{"compound": "Ca4SnP", "space_group": "P4/mmm", "method": "PET-OMat-S (machine-learned potential)", "softest optical mode frequency at q = 0 (negative if unstable) [cm⁻¹]": 84.08}
{"compound": "LiRhSe2", "space_group": "P-3m1", "method": "PET-MAD-S 1.6 (machine-learned potential)", "softest optical mode frequency at q = 0 (negative if unstable) [cm⁻¹]": 179.1}
{"compound": "ScTi4Ir5", "space_group": "P4/mmm", "method": "PET-OMAD-S (machine-learned potential)", "softest optical mode frequency at q = 0 (negative if unstable) [cm⁻¹]": 41.54}
{"compound": "Mg6PtAg2", "space_group": "P-3m1", "method": "SevenNet-l3i5 (machine-learned potential)", "softest optical mode frequency at q = 0 (negative if unstable) [cm⁻¹]": -25.93}